DFT results

Crystal & Space group & Theory & DMFT instantaneous local magnetic moment [Bohr magnetons] & DMFT persistent local moment [Bohr magnetons] & Paramagnetic DMFT band gap [eV] \\
\hline
Ba$_2$NbVO$_6$ & I4/mmm & PBEsol+DMFT at 600 K, paramagnetic & 2.151 & 1.91 & 0.9 \\